Task: estimate the r²SCAN result for LaPtSi (P-6m2).
Answer: r2SCAN electron-phonon resistivity at 300 K in the lowest-resistivity direction 35.82 μΩ-cm, maximum-to-minimum directional resistivity ratio from the r²SCAN functional 6.49, phonon-limited resistivity at 77 K from the Ziman formula (r2SCAN) 9.56 μΩ-cm, phonon-limited temperature coefficient of resistivity α (r2SCAN, 300 K) 0.35 % per K, Drude mean free time of electrons at 300 K from the r2SCAN functional 5.0 fs and unscreened plasma frequency ωp from the r²SCAN functional 4.42 eV

Q: What does r²SCAN give for NbAl2B6 (P6/mmm)?
A: The r2SCAN electron-phonon resistivity at 300 K in the lowest-resistivity direction is 8.34 μΩ-cm, the maximum-to-minimum directional resistivity ratio from the r²SCAN functional is 1.46, the phonon-limited resistivity at 77 K from the Ziman formula (r2SCAN) is 0.50 μΩ-cm, the phonon-limited temperature coefficient of resistivity α (r2SCAN, 300 K) is 0.504 % per K, the Drude mean free time of electrons at 300 K from the r2SCAN functional is 21.7 fs and the unscreened plasma frequency ωp from the r²SCAN functional is 4.92 eV.

Q: What does r²SCAN give for hexagonal Sc-Zn-Sn compound ScZnSn (P63/mmc)?
A: The r2SCAN electron-phonon resistivity at 300 K in the lowest-resistivity direction is 22.26 μΩ-cm, the maximum-to-minimum directional resistivity ratio from the r²SCAN functional is 1.64, the phonon-limited resistivity at 77 K from the Ziman formula (r2SCAN) is 3.96 μΩ-cm, the phonon-limited temperature coefficient of resistivity α (r2SCAN, 300 K) is 0.363 % per K, the Drude mean free time of electrons at 300 K from the r2SCAN functional is 35.3 fs and the unscreened plasma frequency ωp from the r²SCAN functional is 2.33 eV.

Task: estimate the r²SCAN result for hexagonal Na-Ca compound NaCa4 (P63/mmc).
Answer: r2SCAN electron-phonon resistivity at 300 K in the lowest-resistivity direction 7.33 μΩ-cm, maximum-to-minimum directional resistivity ratio from the r²SCAN functional 1.64, phonon-limited resistivity at 77 K from the Ziman formula (r2SCAN) 1.86 μΩ-cm, phonon-limited temperature coefficient of resistivity α (r2SCAN, 300 K) 0.35 % per K, Drude mean free time of electrons at 300 K from the r2SCAN functional 35.7 fs and unscreened plasma frequency ωp from the r²SCAN functional 3.72 eV

Task: estimate the r²SCAN result for cubic La-Au compound LaAu5 (F-43m).
Answer: r2SCAN electron-phonon resistivity at 300 K in the lowest-resistivity direction 71.55 μΩ-cm, maximum-to-minimum directional resistivity ratio from the r²SCAN functional 1, phonon-limited resistivity at 77 K from the Ziman formula (r2SCAN) 16.84 μΩ-cm, phonon-limited temperature coefficient of resistivity α (r2SCAN, 300 K) 0.34 % per K, Drude mean free time of electrons at 300 K from the r2SCAN functional 5.6 fs and unscreened plasma frequency ωp from the r²SCAN functional 3.49 eV

Task: estimate the r²SCAN result for CaNiAsH2 (P63/mmc).
Answer: r2SCAN electron-phonon resistivity at 300 K in the lowest-resistivity direction 13.64 μΩ-cm

Q: What does r²SCAN give for tetragonal lanthanum yttrium actinium antimonide LaYAc2Sb2 (P-4m2)?
A: The r2SCAN electron-phonon resistivity at 300 K in the lowest-resistivity direction is 100.25 μΩ-cm, the maximum-to-minimum directional resistivity ratio from the r²SCAN functional is 4.73, the phonon-limited resistivity at 77 K from the Ziman formula (r2SCAN) is 29.93 μΩ-cm, the phonon-limited temperature coefficient of resistivity α (r2SCAN, 300 K) is 0.341 % per K, the Drude mean free time of electrons at 300 K from the r2SCAN functional is 6.3 fs and the unscreened plasma frequency ωp from the r²SCAN functional is 2.39 eV.

Q: What does r²SCAN give for AcPd3 (Pm-3m)?
A: The r2SCAN electron-phonon resistivity at 300 K in the lowest-resistivity direction is 6.92 μΩ-cm, the maximum-to-minimum directional resistivity ratio from the r²SCAN functional is 1, the phonon-limited resistivity at 77 K from the Ziman formula (r2SCAN) is 1.45 μΩ-cm, the phonon-limited temperature coefficient of resistivity α (r2SCAN, 300 K) is 0.34 % per K, the Drude mean free time of electrons at 300 K from the r2SCAN functional is 31.6 fs and the unscreened plasma frequency ωp from the r²SCAN functional is 4.73 eV.

Q: What does r²SCAN give for rhombohedral tantalum carbide Ta3C2 (R-3m)?
A: The r2SCAN electron-phonon resistivity at 300 K in the lowest-resistivity direction is 9.53 μΩ-cm, the maximum-to-minimum directional resistivity ratio from the r²SCAN functional is 2, the phonon-limited resistivity at 77 K from the Ziman formula (r2SCAN) is 1.78 μΩ-cm, the phonon-limited temperature coefficient of resistivity α (r2SCAN, 300 K) is 0.426 % per K, the τ_Drude(300 K) is 12.1 fs and the unscreened plasma frequency ωp from the r²SCAN functional is 5.31 eV.